We ran r²SCAN on YNi6Ge4 (P-6m2) and found that its nearest neighbours (Ni–Ge) is 2.33 Å and its nearest neighbours (Y–Ge) is 2.93 Å. When K₂PtCl₃F (Amm2, no. 38) is calculated with r2SCAN+rVV10, the nearest neighbours (Pt–F) is 2.05 Å, the nearest neighbours (Pt–Cl) is 2.26 Å and the nearest neighbours (K–F) is 2.74 Å. When La2Ir4InAs3 (P-4m2) is calculated with r²SCAN, the nearest neighbours (Ir–As) is 2.39 Å, the nearest neighbours (Ir–In) is 2.70 Å and the nearest neighbours (La–Ir) is 3.17 Å. When VNi₂ (Cmcm, no. 63) is calculated with r²SCAN, the nearest neighbours (V–Ni) is 2.45 Å and the nearest neighbours (Ni–Ni) is 2.48 Å.